{"formula": "Sc3SiSe", "sg": "P21/m", "case": "(100) surface, 14.9 Å film", "xc": "r²SCAN", "mean density of states in a window of roughly ±0.2 eV centred on EF [states/eV per atom]": 0.865}
{"formula": "(101̄0)-oriented Ti₃ZnN surface", "sg": "P6₃/mmc, #194", "case": "4.9 Å thick", "xc": "LDA", "mean density of states in a window of roughly ±0.2 eV centred on EF [states/eV per atom]": 1.375}